Simulation summary

With r2SCAN + dilute-defect thermodynamics, we obtain for interstitial Pt in Pt$_2$Al$_3$ in P$\bar{3}$m1 (interstitial void site, not a split interstitial, lowest-energy configuration found) (remark: not checked against measurements) an E$_f$^eff (300 °C, stoichiometric) of 1.48 eV, an effective formation energy at 300 °C with 0.2 at.% excess Al of 2.59 eV and an effective formation energy at 300 °C with 0.2 at.% excess Pt of 0.00 eV.